Calculated properties

crystal	space group	theory	net spin moment [μB per atom]
Sc₈O₅N	Pmmm, no. 47	r2SCAN meta-GGA	0.00